Calculated properties

At the HSE06 level, Mo on Sn's site in rutile SnO2 [P42/mnm] (charge 0, spin 1, about C2h symmetry, nucleus: Mo with 6 O at 2.01 to 2.06 Å, part of the defect and with the most spin) (remark: transition-metal guests' couplings missed their lab check; the orbital term is left out, and may be large) shows a smallest-magnitude principal value of the ⁹⁵Mo hyperfine tensor of 49.5 MHz, a principal value of A(⁹⁵Mo) second largest in magnitude of 92.1 MHz, a ⁹⁵Mo principal hyperfine coupling constant of largest magnitude of 93.4 MHz and a ⁹⁵Mo isotropic HFCC due to spin polarization of the core electrons of 18.1 MHz.